DFT results

WC run on Ag1 Au3 Zn4 (R-3m) finished: DOS near E_F (about ±0.4 eV) = 0.236 states/eV per atom